HSE06 run on wurtzite AlN with Si on 12.5% of the cation sites and compensating vacancies on 4.17% of the cation sites, stress-free, one quasi-random Al40Si6N48 cell finished: ε_11^S (static, ⊥ c) = 7.91, clamped static relative permittivity along the c axis = 9.46
LDA run on wurtzite GaN with Li on 8.33% of the cation sites and Nb on 8.33% of the cation sites, stress-free, one quasi-random Ga40Li4Nb4N48 cell (remark: not checked against measurements) finished: ε_11^S (static, ⊥ c) = 11.55, clamped static relative permittivity along the c axis = 16.44
LDA run on cation-deficient wurtzite Al0.67Sc0.33N with 2.08% of cation sites vacant to compensate Si on 6.25% of cation sites, unstressed, disorder represented by a single Al28Sc16Si3N48 quasirandom cell finished: ε_11^S (static, ⊥ c) = 10.09, clamped static relative permittivity along the c axis = 13.96
PBEsol run on wurtzite Al0.67Sc0.33N with Be on 8.33% of the cation sites and O on 8.33% of the anion sites, stress-free, one quasi-random Al28Sc16Be4N44O4 cell finished: ε_11^S (static, ⊥ c) = 10.07, clamped static relative permittivity along the c axis = 16.01
r²SCAN+rVV10 run on cation-deficient wurtzite AlN with 2.08% of cation sites vacant to compensate Zr on 6.25% of cation sites, (0001) film, equibiaxial strain +3%, one SQS realization, cell contents Al44Zr3N48 (remark: not checked against measurements) finished: ε_11^S (static, ⊥ c) = 8.89, clamped static relative permittivity along the c axis = 12.55
LDA run on wurtzite-phase AlN, (0001) growth plane, +2% biaxial strain (remark: not checked against measurements) finished: ε_11^S (static, ⊥ c) = 8.40, clamped static relative permittivity along the c axis = 9.99
HSE06 run on B-Y co-doped wurtzite AlN with 8.33% B and 8.33% Y on the cation sites, unstressed, disorder represented by a single Al40B4Y4N48 quasirandom cell finished: ε_11^S (static, ⊥ c) = 9.14, clamped static relative permittivity along the c axis = 10.57
r²SCAN+rVV10 run on wurtzite AlN with Er on 25% of the cation sites, stress-free, one quasi-random Al36Er12N48 cell finished: ε_11^S (static, ⊥ c) = 9.39, clamped static relative permittivity along the c axis = 11.92
r²SCAN+rVV10 run on Zn-Nb co-doped wurtzite GaN with 33.3% Zn and 16.7% Nb on the cation sites, unstressed, disorder represented by a single Ga24Zn16Nb8N48 quasirandom cell (remark: not checked against measurements) finished: ε_11^S (static, ⊥ c) = 12.25, clamped static relative permittivity along the c axis = 15.35
r2SCAN run on Ca-Si co-doped wurtzite AlN with 16.7% Ca and 16.7% Si on the cation sites, unstressed, disorder represented by a single Al32Ca8Si8N48 quasirandom cell finished: ε_11^S (static, ⊥ c) = 9.14, clamped static relative permittivity along the c axis = 11.27
LDA run on wurtzite ZnO with Ca on 25% of the cation sites, (0001) film at +1% biaxial strain, one quasi-random Zn36Ca12O48 cell (remark: not checked against measurements) finished: ε_11^S (static, ⊥ c) = 8.74, clamped static relative permittivity along the c axis = 11.03
PBEsol run on cation-deficient wurtzite ZnO with 2.08% of cation sites vacant to compensate Sc on 4.17% of cation sites, unstressed, disorder represented by a single Zn45Sc2O48 quasirandom cell (remark: not checked against measurements) finished: ε_11^S (static, ⊥ c) = 9.81, clamped static relative permittivity along the c axis = 11.35
HSE06 run on wurtzite-type Al0.75Sc0.25N with indium substituted on 8.33% of the cation sites, unstressed, disorder represented by a single Al32Sc12In4N48 quasirandom cell finished: ε_11^S (static, ⊥ c) = 9.16, clamped static relative permittivity along the c axis = 11.93
PBEsol run on wurtzite Zn0.67Mg0.33O with 2.08% of the anions replaced by S, unstressed, disorder represented by a single Zn32Mg16O47S quasirandom cell (remark: not checked against measurements) finished: ε_11^S (static, ⊥ c) = 8.07, clamped static relative permittivity along the c axis = 9.14
LDA run on wurtzite GaN with Sr on 12.5% of the cation sites and Ge on 12.5% of the cation sites, stress-free, one quasi-random Ga36Sr6Ge6N48 cell (remark: not checked against measurements) finished: ε_11^S (static, ⊥ c) = 11.41, clamped static relative permittivity along the c axis = 12.27
LDA run on Ca-Hf co-doped wurtzite GaN with 16.7% Ca and 16.7% Hf on the cation sites, (0001) film, equibiaxial strain -2%, one SQS realization, cell contents Ga32Ca8Hf8N48 (remark: not checked against measurements) finished: ε_11^S (static, ⊥ c) = 11.14, clamped static relative permittivity along the c axis = 12.77